With r²SCAN, we obtain for La2HfO5 (space group Pnma) a formation energy per atom of -3.8 eV atom⁻¹. With r²SCAN, we obtain for Cd2 Cs1 K3 Sn2 (space group Pm) a formation energy per atom of -0.3 eV atom⁻¹. Calculations on Co3 Ge5 Y2 (space group Ibam) with r²SCAN yield a formation energy per atom of -0.5 eV atom⁻¹. Calculations on N6 Ta1 Th2 V1 (space group P2_1/c) with r²SCAN yield a formation energy per atom of -1.6 eV atom⁻¹. With r²SCAN, we obtain for Fe1 Pd6 W1 (space group P4/mmm) a formation energy per atom of -0.1 eV atom⁻¹. With r2SCAN+rVV10, we obtain for Ce2 Li1 S6 Tl3 (space group C2/m) a formation energy per atom of -1.4 eV atom⁻¹. Calculations on Ge1 Mn3 (space group Pm-3n) with r²SCAN yield a formation energy per atom of -0.1 eV atom⁻¹. Calculations on NdPt2Ge2 (space group P4/nmm) with r²SCAN yield a formation energy per atom of -1.0 eV atom⁻¹. With r²SCAN, we obtain for HfRh6Si4 (space group P-6m2) a formation energy per atom of -0.9 eV atom⁻¹. With r²SCAN, we obtain for TaIr4Al3 (space group P4/mmm) a formation energy per atom of -1.0 eV atom⁻¹. With r²SCAN, we obtain for Cr4 Ga1 Na1 S8 (space group F-43m) a formation energy per atom of -1.0 eV atom⁻¹. With r2SCAN+rVV10, we obtain for Ba2 N1 Sn1 Sr1 (space group P4/mmm) a formation energy per atom of -0.7 eV atom⁻¹. Calculations on Pd1 Y3 Zn2 (space group P4/mmm) with r²SCAN yield a formation energy per atom of -0.6 eV atom⁻¹. Calculations on Ir2 Mg1 Ti2 (space group P4/mbm) with r²SCAN yield a formation energy per atom of -0.7 eV atom⁻¹. With r2SCAN+U, we obtain for Ni2Rh3O8 (space group C2/m) a formation energy per atom of -1.0 eV atom⁻¹. With r2SCAN+rVV10, we obtain for Gd1 Rb1 S3 Zn1 (space group Cmcm) a formation energy per atom of -1.7 eV atom⁻¹. Calculations on Y2Ir5AlB2 (space group P4/mbm) with r²SCAN yield a formation energy per atom of -0.9 eV atom⁻¹. Calculations on B1 H1 O9 P2 Rb1 V1 (space group P2_1/c) with r2SCAN+U yield a formation energy per atom of -2.5 eV atom⁻¹. Calculations on Mo3Mn3B4 (space group Amm2) with r²SCAN yield a formation energy per atom of -0.4 eV atom⁻¹. Calculations on Ca5 Rh1 (space group C2/m) with r²SCAN yield a formation energy per atom of -0.1 eV atom⁻¹. With r²SCAN, we obtain for Al4 Ge2 La1 Ru1 (space group P4/mmm) a formation energy per atom of -0.6 eV atom⁻¹. With r²SCAN, we obtain for Ir1 La1 Si2 (space group R-3m) a formation energy per atom of -1.0 eV atom⁻¹. Calculations on Ga1 Pd3 Sn4 Sr2 (space group P-4m2) with r²SCAN yield a formation energy per atom of -0.7 eV atom⁻¹. With r2SCAN+U, we obtain for Li3 Mn3 Ni1 O8 (space group P-1) a formation energy per atom of -2.0 eV atom⁻¹.